DFT results

- InGaZnO4 (amorphous, low density, 4.75 g/cm³), O vacancy holding one H (charge 0; as H on metal; the missing O was bonded to 3 In; nearest metals In at 2.3 Å, In at 2.3 Å, In at 3.0 Å, Zn at 3.2 Å and Ga at 3.2 Å): HSE06 on r2SCAN geometries (remark: not checked against measurements; a learned potential made the glass; this form is never the stable one in HSE06) In, Ga and H hyperfine-induced ESR width (SD of the full spectrum about its centre) 594.6 mT, rms EPR linewidth ΔB_rms (whole pattern, In, Ga and H hyperfine structure, top-contributing nucleus left out) 11.3 mT, PR_spin (fraction of cell, ≈170 atoms) 0.025
- In-Ga-O in the amorphous phase (In:Ga at. ratio 1:2), O vacancy holding one H (charge 0; as H on metal; the missing O was bonded to 1 In and 3 Ga; nearest metals Ga at 1.4 Å, Ga at 2.2 Å, In at 2.3 Å, Ga at 2.7 Å and Ga at 3.3 Å): HSE06 on r2SCAN geometries (remark: not checked against measurements; a learned potential made the glass; it may ionize in a larger cell; this form is never the stable one in HSE06) In, Ga and H hyperfine-induced ESR width (SD of the full spectrum about its centre) 604.4 mT, rms EPR linewidth ΔB_rms (whole pattern, In, Ga and H hyperfine structure, top-contributing nucleus left out) 36.0 mT, PR_spin (fraction of cell, ≈180 atoms) 0.030